Crystal  Space group  System  Functional  Computed smallest direct gap [eV]
orthorhombic NaCdAsO4  Pnma, No. 62  -  HSEsol  3.722
tetragonal PbZrO3 (lead zirconate)  P4mm, No. 99  (001) plane strained biaxially by +2%, remaining dimensions unchanged  HSE06@PBE  3.618